DFT results

Crystal  Symmetry  Method  Result
BaCrReO6  P312  DFT (r2SCAN)  lowest Γ-point optical vibrational wavenumber 87 1/cm
Na₂MnGeO₄  Pc, #7  DFT (r2SCAN)  lowest Γ-point optical vibrational wavenumber 95 1/cm
CaCoGe2O6  C2/c  r2SCAN+U  lowest Γ-point optical vibrational wavenumber 92 1/cm
Bi₂MgMnO₆  C2/c, #15  r2SCAN+U  lowest Γ-point optical vibrational wavenumber 64 1/cm
GaMoO₄  I4₁md, #109  DFT (r2SCAN)  lowest Γ-point optical vibrational wavenumber 137 1/cm
clinopyroxene CaCoSi₂O₆  -  r2SCAN+U  lowest Γ-point optical vibrational wavenumber 109 1/cm
BaAu₂GeSe₄  C222₁, #20  r2SCAN+rVV10  lowest Γ-point optical vibrational wavenumber 24 1/cm; maximum zone-center phonon frequency with LO-TO splitting 276 1/cm; max. principal static dielectric constant εs 14.7
Bi2FeS4  Pnma  DFT (r2SCAN)  lowest Γ-point optical vibrational wavenumber 32 1/cm
Bi₂NiMnO₆  C2/c, #15  r2SCAN+U  lowest Γ-point optical vibrational wavenumber 62 1/cm
GaSI  Pca2₁, #29  r2SCAN+rVV10  lowest Γ-point optical vibrational wavenumber 34 1/cm; maximum zone-center phonon frequency with LO-TO splitting 376 1/cm; out-of-plane ε0 5.98
Lu₆WO₁₂  R3̄, #148  r2SCAN+rVV10  lowest Γ-point optical vibrational wavenumber 83 1/cm; maximum zone-center phonon frequency with LO-TO splitting 808 1/cm
perovskite LaVO₃  Pnma, #62  r2SCAN+U  lowest Γ-point optical vibrational wavenumber 76 1/cm
beta-GaS  P63/mmc  r2SCAN+rVV10  lowest Γ-point optical vibrational wavenumber 22 1/cm; maximum zone-center phonon frequency with LO-TO splitting 366 1/cm; out-of-plane ε0 5.40
CdTe  -  r2SCAN+rVV10  lowest Γ-point optical vibrational wavenumber 140 1/cm; maximum zone-center phonon frequency with LO-TO splitting 166 1/cm; average frequency of the IR-active modes 140 1/cm
NaInTe₂  I4̄2d, #122  r2SCAN+rVV10  lowest Γ-point optical vibrational wavenumber 32 1/cm; maximum zone-center phonon frequency with LO-TO splitting 202 1/cm; average frequency of the IR-active modes 113 1/cm
SrV4O9  P4/n  DFT (r2SCAN)  lowest Γ-point optical vibrational wavenumber 98 1/cm
Ti₈Si  I4/mmm, #139  DFT (r2SCAN)  lowest Γ-point optical vibrational wavenumber 138 1/cm; maximum zone-center phonon frequency without the nonanalytic correction 305 1/cm
ternary skutterudite Ge₃Ir₂S₃  -  r2SCAN+rVV10  lowest Γ-point optical vibrational wavenumber 84 1/cm; maximum zone-center phonon frequency with LO-TO splitting 391 1/cm; average frequency of the IR-active modes 187 1/cm
YSbSe₃  P2₁/m, #11  r2SCAN+rVV10  lowest Γ-point optical vibrational wavenumber 49 1/cm; maximum zone-center phonon frequency with LO-TO splitting 229 1/cm; average frequency of the IR-active modes 116 1/cm
CaLaFeTaO₆  Pc, #7  r2SCAN+U  lowest Γ-point optical vibrational wavenumber 76 1/cm
NaGdTi₂O₆  Pmc2₁, #26  r2SCAN+U  lowest Γ-point optical vibrational wavenumber 114 1/cm
MgGa2SiN4  I-42m  r2SCAN+rVV10  lowest Γ-point optical vibrational wavenumber 213 1/cm; maximum zone-center phonon frequency with LO-TO splitting 927 1/cm; average frequency of the IR-active modes 520 1/cm
YNi2Ga5  Immm  DFT (PBEsol)  lowest Γ-point optical vibrational wavenumber 58 1/cm; maximum zone-center phonon frequency without the nonanalytic correction 312 1/cm; frequency of Y vibrating in phase with its periodic images 98.2 1/cm
Ga₂Se₅  C2/m, #12  r2SCAN+D4  lowest Γ-point optical vibrational wavenumber -71 1/cm; maximum zone-center phonon frequency with LO-TO splitting 311 1/cm